DFT results

crystal & space group & case & functional & specific surface energy [J m-2] \\
\hline
Mg7TeI12 & R-3 & (31-42) surface & r2SCAN+rVV10 & 0.26 \\
BaCd2BeO4 & I-42m & (102) surface & DFT (r2SCAN) & 0.76 \\
TiW$_{3}$ & Immm, #71 & (015) surface & DFT (r2SCAN) & 3.42 \\
Zr$_{2}$TiSi & P4$_{2}$/n, #86 & (110) surface & DFT (r2SCAN) & 1.80 \\